DFT results

According to r²SCAN+rVV10, C10H6O4N4 (Fmmm) has a hole mass (along b) of 1.3 m_e, a hole mass (along a) of 1.4 m_e and a hole mass (along c) of 45 m_e.
At the r²SCAN+U level, Sr4Mn3O8Cl2 (I4/mmm) shows a hole mass (in the ab plane) of 3.3 m_e.